Computed values

Crystal, Space group, Functional, Result
Au5Zn3, "Immm, No. 71", r2SCAN, unscreened plasma energy of free electrons 8.04 eV; least unscreened plasma energy over polarisations 7.67 eV; plasmonic quality −ε1/ε2 at 633 nm 1.7; sunlight absorbed by an opaque piece 19 %; daylight through a 10 nm film 37 %; width of hyperbolic range 0.00 eV
Ba2Mg3Pt2, "C2/m, No. 12", r2SCAN, unscreened plasma energy of free electrons 3.18 eV; least unscreened plasma energy over polarisations 2.67 eV; lowest plasmon 7.12 eV; plasmonic quality −ε1/ε2 at 633 nm 0.47; sunlight absorbed by an opaque piece 42 %; daylight through a 10 nm film 38 %
Sc2GaAl, "Pmma, No. 51", r2SCAN, unscreened plasma energy of free electrons 3.55 eV; least unscreened plasma energy over polarisations 3.42 eV; lowest plasmon 14.44 eV; plasmonic quality −ε1/ε2 at 633 nm 0.08; sunlight absorbed by an opaque piece 42 %; daylight through a 10 nm film 18 %
La3Rh4As4, "Immm, No. 71", r2SCAN, unscreened plasma energy of free electrons 2.27 eV; least unscreened plasma energy over polarisations 2.18 eV; lowest plasmon 14.39 eV; sunlight absorbed by an opaque piece 52 %; daylight through a 10 nm film 27 %; width of hyperbolic range 0.00 eV
NbV5Mo4, "P4/mmm, No. 123", r2SCAN, unscreened plasma energy of free electrons 6.41 eV; least unscreened plasma energy over polarisations 5.39 eV; lowest plasmon 11.16 eV; plasmonic quality −ε1/ε2 at 633 nm 0.02; sunlight absorbed by an opaque piece 33 %; daylight through a 10 nm film 15 %
LaAg7Zn5, Imm2, r2SCAN, unscreened plasma energy of free electrons 5.01 eV; least unscreened plasma energy over polarisations 4.87 eV; lowest plasmon 8.80 eV; plasmonic quality −ε1/ε2 at 633 nm 1.3; sunlight absorbed by an opaque piece 25 %; daylight through a 10 nm film 32 %
YRhCu, "Cmcm, No. 63", r2SCAN, unscreened plasma energy of free electrons 4.65 eV; least unscreened plasma energy over polarisations 4.06 eV; lowest plasmon 9.24 eV; sunlight absorbed by an opaque piece 42 %; daylight through a 10 nm film 24 %; width of hyperbolic range 0.00 eV
VW4Mo, "C2/m, No. 12", r2SCAN, unscreened plasma energy of free electrons 6.86 eV; least unscreened plasma energy over polarisations 6.68 eV; lowest plasmon 10.75 eV; plasmonic quality −ε1/ε2 at 633 nm 0.06; sunlight absorbed by an opaque piece 37 %; daylight through a 10 nm film 19 %
Zr3Sn, Pmmn, r2SCAN, unscreened plasma energy of free electrons 2.79 eV; least unscreened plasma energy over polarisations 2.60 eV; lowest plasmon 15.89 eV; sunlight absorbed by an opaque piece 43 %; daylight through a 10 nm film 21 %; width of hyperbolic range 0.00 eV
MnVS4, "P2/m, No. 10", r²SCAN+rVV10, unscreened plasma energy of free electrons 1.88 eV; least unscreened plasma energy over polarisations 0.98 eV; lowest plasmon 7.29 eV; sunlight absorbed by an opaque piece 61 %; daylight through a 10 nm film 37 %; width of hyperbolic range 0.00 eV
YCu2Ge, "Cmcm, No. 63", r2SCAN, unscreened plasma energy of free electrons 4.17 eV; least unscreened plasma energy over polarisations 3.38 eV; lowest plasmon 15.12 eV; sunlight absorbed by an opaque piece 47 %; daylight through a 10 nm film 23 %; width of hyperbolic range 0.00 eV
Ca4Cu3Sb8, "P-4m2, No. 115", r²SCAN+rVV10, unscreened plasma energy of free electrons 4.44 eV; least unscreened plasma energy over polarisations 1.76 eV; lowest plasmon 2.76 eV; width of clear window above plasmon 0.00 eV; plasmonic quality −ε1/ε2 at 633 nm 1.1; sunlight absorbed by an opaque piece 36 %
Sr2Cu3ZnGe4, "P-4m2, No. 115", r2SCAN, unscreened plasma energy of free electrons 5.20 eV; least unscreened plasma energy over polarisations 3.75 eV; lowest plasmon 13.79 eV; plasmonic quality −ε1/ε2 at 633 nm 0.68; sunlight absorbed by an opaque piece 38 %; daylight through a 10 nm film 50 %
RhIr2Cu, "P4mm, No. 99", r2SCAN, unscreened plasma energy of free electrons 6.45 eV; least unscreened plasma energy over polarisations 5.80 eV; plasmonic quality −ε1/ε2 at 633 nm 0.73; sunlight absorbed by an opaque piece 22 %; daylight through a 10 nm film 11 %; width of hyperbolic range 0.00 eV
LuPdGa, "Pnma, No. 62", r2SCAN, unscreened plasma energy of free electrons 4.45 eV; least unscreened plasma energy over polarisations 3.51 eV; lowest plasmon 14.02 eV; plasmonic quality −ε1/ε2 at 633 nm 0.40; sunlight absorbed by an opaque piece 38 %; daylight through a 10 nm film 35 %
YNi2Al, "R-3m, No. 166", r2SCAN, unscreened plasma energy of free electrons 5.59 eV; least unscreened plasma energy over polarisations 4.08 eV; lowest plasmon 14.20 eV; plasmonic quality −ε1/ε2 at 633 nm 0.37; sunlight absorbed by an opaque piece 35 %; daylight through a 10 nm film 28 %